Calculated properties

crystal & system & functional & remark & Bader charge on the attacked Sn atom [e] & Bader charge on the leaving O atom [e] & atoms-in-molecules (AIM) net charge of the molecule's oxygen [e] & Bader charge of the transferred hydrogen [e] \\
\hline
ZnSnO$_3$ with an amorphous structure & reaction Sn-O + H2O → Sn-OH + H-O of one molecule with one Sn-O bond, reaction product at a typical 2.13 Å bond, attacked Sn 6-fold coordinated by O, leaving O bound to 1 Zn and 2 Sn at 102° and 134° to the bond & r²SCAN+rVV10 & a learned potential made the glass; other bonds change too; the molecule falls apart with no barrier; the attacked bond doesn't fully break & 2.53 & -1.30 & -1.32 & 0.63 \\